| Crystal | Space group | Theory | Calculated band gap [eV] |
|---|---|---|---|
| As₄SeS₄ | No. 15 | r2SCAN | 1.15 |
| CuZnSn₃P₅ | No. 5 | r2SCAN+rVV10 | 0.52 |
| Li₄TcO₅ | No. 87 | HSE06 | 0.00 |
| AuSnP | Cc | r2SCAN | 0.59 |